Computed values

When SiGeO4 (space group No. 1) (at a pressure of 6 GPa) is calculated with HSE06, the cell parameter a is 4.712 Å, the b lattice parameter is 7.155 Å, the lattice constant c is 7.200 Å, the mass density is 3.912 g cm⁻³, the mean nearest-neighbour (NN) spacing is 1.643 Å and the minimum first-shell distance around Ge is 1.719 Å.